DFT results

cubic InCo$_6$La$_{12}$ (Im$\bar{3}$, #204) by r2SCAN → 5d orbital population per La atom (occupied states) 2.3, centroid of the occupied La 5d PDOS (E$_F$ = 0) -1.46 eV, 4f orbital population per La atom (occupied states) 0.2, centroid of the occupied La 4f PDOS (E$_F$ = 0) -1.14 eV, 3d orbital population per Co atom (occupied states) 7.9, centroid of the occupied Co 3d PDOS (E$_F$ = 0) -1.70 eV
rhombohedral Y$_8$PTe$_4$Se$_3$ (R$\bar{3}$m, #166) by r2SCAN+rVV10 → 4d orbital population per Y atom (occupied states) 2.2, 3p orbital population per P atom (occupied states) 3.9, centroid of the occupied P 3p PDOS (E$_F$ = 0) -3.72 eV, 5s orbital population per Te atom (occupied states) 1.6, centroid of the occupied Te 5s PDOS (E$_F$ = 0) -12.61 eV, 5p orbital population per Te atom (occupied states) 4.6
rhombohedral Al$_8$Y$_3$La (R3m, #160) by r2SCAN → 3p orbital population per Al atom (occupied states) 2.2, centroid of the occupied Al 3p PDOS (E$_F$ = 0) -3.02 eV
trigonal InBiSrCl$_6$ (P$\bar{3}$1c, #163) by r2SCAN+rVV10 → 6s orbital population per Bi atom (occupied states) 2.0, VBM-referenced center of mass of the occupied Bi 6s partial DOS -9.85 eV, 6p orbital population per Bi atom (occupied states) 1.8, 5s orbital population per In atom (occupied states) 1.9, VBM-referenced center of mass of the occupied In 5s partial DOS -1.84 eV, 5p orbital population per In atom (occupied states) 0.7
triclinic C$_8$H$_{18}$MnN$_{16}$O$_6$ (P$\bar{1}$, #2) by r2SCAN+rVV10 → 3d orbital population per Mn atom (occupied states) 5.2, VBM-referenced center of mass of the occupied Mn 3d partial DOS -1.66 eV, 2p orbital population per C atom (occupied states) 2.3, VBM-referenced center of mass of the occupied C 2p partial DOS -6.11 eV, 2p orbital population per O atom (occupied states) 5.0, VBM-referenced center of mass of the occupied O 2p partial DOS -5.63 eV
trigonal Pu$_2$TlO$_6$ (P312, #149) by r2SCAN+U → 5f orbital population per Pu atom (occupied states) 4.7, VBM-referenced center of mass of the occupied Pu 5f partial DOS -1.84 eV, 2p orbital population per O atom (occupied states) 4.6, VBM-referenced center of mass of the occupied O 2p partial DOS -2.84 eV
YZrRu2 (Fm-3m) by r2SCAN → 4d orbital population per Y atom (occupied states) 2.2, centroid of the occupied Y 4d PDOS (E$_F$ = 0) -2.21 eV, 4d orbital population per Zr atom (occupied states) 2.8, centroid of the occupied Zr 4d PDOS (E$_F$ = 0) -2.19 eV, 4d orbital population per Ru atom (occupied states) 7.4, centroid of the occupied Ru 4d PDOS (E$_F$ = 0) -1.91 eV
Nb4V3Mo4 (C2/m) by r2SCAN → 4d orbital population per Nb atom (occupied states) 4.3, centroid of the occupied Nb 4d PDOS (E$_F$ = 0) -2.01 eV, 3d orbital population per V atom (occupied states) 3.8, centroid of the occupied V 3d PDOS (E$_F$ = 0) -1.39 eV, 4d orbital population per Mo atom (occupied states) 5.3, centroid of the occupied Mo 4d PDOS (E$_F$ = 0) -2.14 eV
Y2ZnTe (Cmcm) by r2SCAN+rVV10 → 5p orbital population per Te atom (occupied states) 4.5, centroid of the occupied Te 5p PDOS (E$_F$ = 0) -4.02 eV
hexagonal Ti$_6$ZrSb$_6$ (P6/mmm, #191) by r2SCAN → 4d orbital population per Zr atom (occupied states) 3.3, centroid of the occupied Zr 4d PDOS (E$_F$ = 0) -2.31 eV, 3d orbital population per Ti atom (occupied states) 3.1, centroid of the occupied Ti 3d PDOS (E$_F$ = 0) -1.88 eV, 5s orbital population per Sb atom (occupied states) 1.6, centroid of the occupied Sb 5s PDOS (E$_F$ = 0) -10.35 eV
triclinic Sn$_2$Ge$_2$O$_7$ (P$\bar{1}$, #2) by r2SCAN → 5s orbital population per Sn atom (occupied states) 1.2, VBM-referenced center of mass of the occupied Sn 5s partial DOS -4.82 eV, 5p orbital population per Sn atom (occupied states) 0.9, VBM-referenced center of mass of the occupied Sn 5p partial DOS -4.65 eV, 4s orbital population per Ge atom (occupied states) 0.5, VBM-referenced center of mass of the occupied Ge 4s partial DOS -8.71 eV
triclinic KMnCl$_3$·2H$_2$O (P$\bar{1}$, #2) by r2SCAN+U → 1s orbital population per H atom (occupied states) 0.4, VBM-referenced center of mass of the occupied H 1s partial DOS -7.88 eV, 3p orbital population per Cl atom (occupied states) 5.7, VBM-referenced center of mass of the occupied Cl 3p partial DOS -2.05 eV
6R-CaSi$_2$ by r2SCAN → 3p orbital population per Si atom (occupied states) 3.2, centroid of the occupied Si 3p PDOS (E$_F$ = 0) -3.64 eV
trigonal GaPbCsF$_6$ (P312, #149) by r2SCAN → 5p orbital population per Cs atom (occupied states) 6.0, VBM-referenced center of mass of the occupied Cs 5p partial DOS -5.35 eV, 6s orbital population per Pb atom (occupied states) 1.9, VBM-referenced center of mass of the occupied Pb 6s partial DOS -4.27 eV, 6p orbital population per Pb atom (occupied states) 0.6, VBM-referenced center of mass of the occupied Pb 6p partial DOS -3.04 eV
orthorhombic ScLaTe$_3$ (Pnma, #62) by r2SCAN+rVV10 → 5d orbital population per La atom (occupied states) 1.8, 4f orbital population per La atom (occupied states) 0.2, VBM-referenced center of mass of the occupied La 4f partial DOS -1.89 eV, 3d orbital population per Sc atom (occupied states) 1.7, VBM-referenced center of mass of the occupied Sc 3d partial DOS -2.67 eV, 5s orbital population per Te atom (occupied states) 1.7
monoclinic Zn$_4$CuPt$_2$ (P2$_1$/c, #14) by r2SCAN → 5d orbital population per Pt atom (occupied states) 9.4, centroid of the occupied Pt 5d PDOS (E$_F$ = 0) -3.50 eV, 3d orbital population per Cu atom (occupied states) 9.8, centroid of the occupied Cu 3d PDOS (E$_F$ = 0) -3.11 eV, 3d orbital population per Zn atom (occupied states) 10, centroid of the occupied Zn 3d PDOS (E$_F$ = 0) -7.38 eV